Computed values

We ran r2SCAN+rVV10 on a Cl atom (in Cl4Ta; bonded to Ta) of reacted TaCl5 (split into Cl4Ta (on In and O) and Cl (on Ga)) on amorphous InGaZnO$_{4}$ surface at a coverage of 6.9 OH per nm² (adsorbed at a surface density of 0.86 × 10¹⁴ per cm²) (remark: one small patch, and a learned potential made the glass; the surface is metastable, as it has a lower form; other products may be lower) and found that its r(Cl-Ta) is 2.36 Å and its height above the topmost non-hydrogen atom of the adsorbate-free surface is 2.8 Å. When the dissociation step N$_{2}$(a) → 2 N(a) over Rh(111) with an adlayer of 7.9 NH per nm² (periodic surface cell of 1.01 square nanometres) is calculated with harmonic transition-state theory on rev-vdW-DF2 (remark: this method missed its lab check on clean surfaces' barriers; the layer rearranges into a higher form than its reference, and a lower one may exist), the log₁₀ of the forward rate constant k$_{f}$ (s⁻¹) at 200 °C is -24.1, the log₁₀ of the forward rate constant k$_{f}$ (s⁻¹) at 300 °C is -17.8, the log₁₀ of the forward rate constant k$_{f}$ (s⁻¹) at 400 °C is -13.4, the log10 of the backward rate constant in site⁻¹ s⁻¹ at 300 °C and unit coverages is -1.9 and the log10(reaction probability per collision from the gas) at 300 °C, site blocking by the layer ignored is -31.4. When CHC(O)CHCC(C)CC adsorbed on the Ru(10-11) surface is calculated with rev-vdW-DF2 (remark: this method missed its lab check), the ΔE$_{f}$ (vs. CH$_{4}$(g), H$_{2}$O(g), H$_{2}$(g)) is 9.07 eV. We ran LAK on r2SCAN geometries on GaN (P63mc) with Sn on 2.78% of the Ga sites (1.2×10²¹ cm⁻³) (periodic array of neutral dopants, at the undoped r2SCAN lattice, no spin-orbit coupling) (remark: the same calculation in HSE06 missed its lab check) and found that its calculated energy gap change due to doping, between the band edges of host character is -0.128 eV. When AlMe3 adsorbed on α-quartz SiO2(0001) with 9.7 F per nm² (undissociated, 0.70 molecules/nm²) is calculated with RPA+rSE@PBEsol//r2SCAN+rVV10 (remark: not checked against measurements; counts from the monomer, though the vapour can be largely dimers; at best metastable, as a reacted form is lower in r2SCAN+rVV10), the adsorption energy E$_{ads}$ (negative = exothermic) is -0.39 eV. We ran a collision-limit estimate on r2SCAN-D4//PBE0-D3(BJ) on the gas-phase reaction InCl2(OMe) → InCl2 + OMe (remark: not checked against measurements) and found that its upper-limit estimate of log10(k$_{∞}$ / s⁻¹) at T = 200 °C is -10.0, its upper-limit estimate of log10(k$_{∞}$ / s⁻¹) at T = 300 °C is -5.0 and its upper-limit estimate of log10(k$_{∞}$ / s⁻¹) at T = 400 °C is -1.5. We ran RPBE ΔSCF on r2SCAN+rVV10 geometries on an F atom (bonded to C, and to Ru of the surface) of intact adsorbed CF3 on clean RuAl(110) (adsorbed at a surface density of 1.00 × 10¹⁴ per cm²) (remark: not checked against measurements; at best metastable, as a reacted form is lower) and found that its ΔBE(F 1s) vs. F bonded to H in HF(g) (adsorbate-free surface work function Φ added) is -4.32 eV. When the reaction Si-H + H2O → Si-OH + H2 of one molecule with one Si-H bond in amorphous H$_{12}$Si$_{108}$ (a-Si:H, 10 at.% H) (at one 1.49 Å bond picked as typical, with the attacked Si bonded to H at 1.49, H at 1.49, Si at 2.30 and Si at 2.30 Å, and the leaving H to 1 Si) is calculated with r2SCAN+rVV10 (remark: barely checked against measurements; a learned potential made the glass; some cells of the glass have a lower form; probably about 0.2 eV too low, to judge by coupled cluster on molecules), the E$_{TS}$ (vs. free gas + empty glass) is 1.62 eV.